DFT results

r²SCAN gives intermetallic AcMg₂In₂ in No. 139 a V_zz at the Ac nucleus of 12.9 ×10²¹ V/m², a quadrupole asymmetry parameter for actinium of 0.00, a V_zz at the Mg nucleus of -0.74 ×10²¹ V/m², a quadrupole asymmetry parameter for magnesium of 0.00, a magnitude of C_Q(Mg) of 3.56 MHz and a Mg NQR frequency ν_NQR (highest line) of 1.07 MHz.

r²SCAN predicts that intermetallic La₂YNi₂ in No. 65 has a V_zz at the Ni nucleus of -4.29 ×10²¹ V/m², a quadrupole asymmetry parameter for nickel of 0.13, a magnitude of C_Q(Ni) of 16.8 MHz and a Ni NQR frequency ν_NQR (highest line) of 8.42 MHz.